When the complex formed by a substitutional N impurity at the O site and a substitutional W impurity at the In site in InGaZnO4 in P2/m (cation-ordered supercell, global-minimum configuration found per charge state) is calculated with DD-r²SCAN (remark: not checked against measurements), the minimum principal component of the elastic dipole tensor, charge state +2, Fermi level at the valence band maximum (positive for expansion) is -5.7 eV, the intermediate principal value of the elastic dipole tensor (positive = expansive) for charge state +2, Fermi level at the VBM is -0.9 eV and the P1 in the +2 charge state for EF = Ev (elastic dipole principal values ordered P1 ≥ P2 ≥ P3, positive for dilatation of the crystal) is 13.3 eV.

We ran r²SCAN on a free-standing 1.17 nm thick (10-10) film of Ru in P6_3/mmc (10-layer slab, Ru-terminated on both sides with an as-cut outer interlayer spacing of 0.78 Å, ordered N adlayer on the top surface at 8.7 atoms/nm²) (remark: magnetic here, unlike the bulk, perhaps spuriously) and found that its z(N) − z(highest film atom) is 0.86 Å and its shortest N–Ru adsorbate–substrate distance is 1.91 Å.

When the complex formed by a substitutional N impurity at the O site and an O monovacancy in rutile SnO2 (global-minimum configuration found for each charge state) is calculated with HSE06 (remark: the supercell may bias an open shell's anisotropy; not checked against measurements), the change in formation energy per unit tensile biaxial strain in the (001) plane for charge state +2 with the Fermi level at the valence band maximum is -8 meV/% and the strain derivative of the defect formation energy under uniaxial tension along [100], charge state +2, Fermi level at the VBM is -2 meV/%.

We ran r²SCAN+rVV10 on 4-atom Ta cluster on a free-standing MoS2 monolayer with 1/16 of the top-layer S atoms removed (most stable isomer not lying flat on the surface) and found that its closest Ta···Ta contact within the cluster is 2.56 Å, its d_min to surface S is 2.46 Å, its net atomic charge summed over the cluster, Bader method is 1.81 e, its Hirshfeld net spin population N↑ − N↓ of the cluster is 0.1 Bohr magnetons and its cluster–substrate binding energy excluding the relaxation of the detached cluster (positive = bound) is 7.45 eV.

We ran rev-vdW-DF2//r²SCAN+rVV10 on the etch step (*O)Si(OH)3 + H2O(g) → *OH + Si(OH)4(g) (H2O breaking the last Si-O back bond, with a neighbouring group of the surface as the proton's relay; once the site has reacted with 1 H2O) on amorphous SiO2 with a surface OH concentration of 4.1 × 10¹⁴ cm⁻² (initial Si site coordination: 4 O at 1.61/1.62/1.63/1.64 Å, A_cell = 1.45 nm²) (remark: r2SCAN+rVV10 missed its lab check on barriers; one patch of a glass that a learned potential made; one site of one small amorphous model; the surface is metastable, as it has a lower form) and found that its forward activation barrier starting from the adsorbed reactant is 1.15 eV, its ETS − E_separated reactants is 0.57 eV, its ETS − E_products(ads) is 1.10 eV and its overall energy barrier, desorption included (largest energy rise from any state to any later state) is 1.29 eV.

We ran r²SCAN on cleavage on the (110) plane of RuSi in Pm-3m (remark: this method missed its lab check; leaves out plastic flow and lattice trapping) and found that its lowest mode-I Griffith critical stress intensity KG among all crack-front directions is 1.01 MPa m^0.5 and its Griffith K_Ic for the toughest crack-front direction is 1.08 MPa m^0.5.

When the aqueous cleavage of the Si-N bond of Si(NH2)3-NH2 (a cluster model of silicon nitride) by acetic acid (3 further explicit waters, etchant at 1 mol/L, an alternative to the lowest path found, associative path) is calculated with PBE0-D3(BJ)/SMD//B3LYP-D4 (remark: this method missed its lab check; ωB97M-V's Si-N barriers are far below those from measured etch rates), the Gibbs free energy barrier at 25 °C (largest rise from the reactants or any preceding minimum) is 24.2 kJ/mol.

We ran transition-state theory on ωB97M-V//r²SCAN+rVV10 on the reaction MoF6 → MoF5* + F* (with one of the surface's O pulled off it and onto the Mo in the product's settled form) on a-Ta2O5 with an OH site density of 4.7 sites/nm² (1.27 nm² slab cell, gas phase at 10 Pa) (remark: r2SCAN+rVV10 missed its lab check on sticking probabilities; includes a surface proton's move; one patch of a glass that a learned potential made; the slab has a lower form; with estimated vibrations) and found that its log10 of the rate constant from the adsorbed state in s⁻¹ at 250 °C is 7.4.

We ran r²SCAN+rVV10 on ferroelectric t-PbZr0.5Ti0.5O3(001) (space group P4mm) between O-terminated RuO2(101) electrodes in short circuit (11 cation planes thick, ending in PbO, ordered alloy, rutile RuO2 strained to fit the film, single domain, planes counted from the interface that the polarization points away from) (remark: not checked against measurements; the electrode is strained by up to 5.5%; an interface reacted) and found that its average atoms-in-molecules (AIM) charge per cation in cation layer 1 is 1.47 e, its average atoms-in-molecules (AIM) charge per cation in cation layer 2 is 2.43 e, its average atoms-in-molecules (AIM) charge per cation in cation layer 3 is 1.41 e, its average atoms-in-molecules (AIM) charge per cation in cation layer 4 is 2.46 e, its average atoms-in-molecules (AIM) charge per cation in cation layer 5 is 1.40 e and its average atoms-in-molecules (AIM) charge per cation in cation layer 6 is 2.46 e.

When one cadmium atom on an unsupported, defect-free monolayer of 1H-MoTe2 is calculated with r²SCAN+rVV10 (remark: this method missed its lab check), the Eb at the lowest-energy site, relative to the free atom (positive = bound) is 0.25 eV, the ETS (through-sheet penetration, free atom = 0) is 2.85 eV, the E_f at the lowest-energy site (μ_Cd = bulk Cd) is 1.08 eV and the ΔETS for passing through the sheet (ref. bulk Cd) is 4.18 eV.

We ran CCSD(T)//ωB97X-D3(BJ) on the gas-phase dissociative electron attachment e⁻ + BCl3(OMe2) → BCl3⁻ + Me2O (remark: not checked against measurements) and found that its thermodynamic threshold (T = 0 K) is 0.08 eV.

When S migration by the interstitial mechanism in IrAl in Pm-3m (under 1 bar each of H2S and H2, as if the solution stayed dilute and no compound formed) is calculated with r²SCAN + harmonic transition-state theory (remark: not checked against measurements; the real crystal is probably full of vacancies, unlike this ideal one; the small cell strains the interstitial, raising its energy; the small cell strains the saddle, raising its energy), the log10 P (permeability in atoms/m/s, T = 100 °C) is -86.5, the log10 P (permeability in atoms/m/s, T = 400 °C) is -39.2 and the log10 P (permeability in atoms/m/s, T = 800 °C) is -17.2.